Simulation summary

## amorphous 2:1:1 indium-gallium-zinc oxide, O atom (bonded to 1 In, 2 Ga and 1 Zn at 1.83 to 2.25 Å), defect-free, melt-quenched sample 6
LAK on r2SCAN geometries results
remark: such values missed their lab check; a learned potential made the glass
¹⁷O QCC (C_Q): 3.37 MHz